Calculated properties

compound, space group, system, functional, mean surface energy [J/m²], mean tensile surface stress averaged over directions [N/m]
MnFe₃Si₄, R3, "(10-11) facet, MnSi-terminated, with FeSi beneath and, on the other side, Fe-terminated, with Si beneath", r2SCAN, 1.95, 1.5